crystal & space group & method & result & experiment \\
\hline
Ge4 O12 Pb1 Ti1 & #162 & r²SCAN+rVV10 & density 6.74 g/cm³; energy above competing phases 35 meV/atom; cohesive energy 5.22 eV/atom & - \\
B1 Cu15 Sb4 Te20 & #82 & r²SCAN & density 6.16 g/cm³; energy above competing phases 52 meV/atom; cohesive energy 3.05 eV/atom; states at Fermi level 0.38 per eV per atom & - \\
BeIn2O4 & Pnma & r²SCAN & density 6.09 g/cm³; cohesive energy 4.97 eV/atom & - \\
As1 Mn2 & #62 & r²SCAN & density 6.67 g/cm³; energy above competing phases 29 meV/atom; cohesive energy 3.44 eV/atom; states at Fermi level 0.31 per eV per atom & - \\
CaNi8Zn14 & C2/m & r²SCAN & density 7.48 g/cm³; cohesive energy 2.78 eV/atom; states at Fermi level 0.382 per eV per atom & - \\
Dy2ScAlO6 & P21/c & r²SCAN & density 7.33 g/cm³; energy above competing phases 26 meV/atom & - \\
Au1 Ba1 H1 & #129 & r²SCAN & density 7.59 g/cm³; energy above competing phases 101 meV/atom; cohesive energy 3.22 eV/atom & - \\
O4 Y2 & #12 & r²SCAN & density 5.19 g/cm³; energy above competing phases 3 meV/atom; cohesive energy 6.48 eV/atom & - \\
K6MnSe4 & P63mc & r²SCAN+rVV10 & density 2.84 g/cm³; energy above competing phases -18 meV/atom; cohesive energy 3.11 eV/atom & - \\
Al2 Ga1 N3 & #156 & r²SCAN & density 4.27 g/cm³; energy above competing phases 6 meV/atom; cohesive energy 5.36 eV/atom & - \\
R-Nb$_2$O$_5$ & #12 & r²SCAN & density 4.50 g/cm³; energy above competing phases 8 meV/atom; cohesive energy 6.75 eV/atom & Nb2O5 (phase not stated): density 4.7 g/cm³, cohesive energy 6.79 eV per atom \\
Ba1 Ge1 La1 Pd1 & #59 & r²SCAN+rVV10 & density 6.53 g/cm³; cohesive energy 4.51 eV/atom; states at Fermi level 0.651 per eV per atom & - \\